Computed values

| Compound | Symmetry | Method | Result |
|---|---|---|---|
| Ba<sub>2</sub>Sr<sub>4</sub>ZrO<sub>8</sub> | I4/mmm, no. 139 | PBEsol | mean electronic relative permittivity 3.806; long-wavelength refractive index (mean over directions) 1.951; birefringence (extraordinary less ordinary index) -0.002 |
| MgHg<sub>3</sub>SeTe<sub>3</sub> | R3m, no. 160 | SOGGA | shear modulus (Hill average) 12.51 GPa; Young's modulus (Hill average) 34.23 GPa; elastic constant C11 64.98 GPa; elastic constant C12 35.64 GPa; elastic constant C13 30.03 GPa; elastic constant C33 66.87 GPa |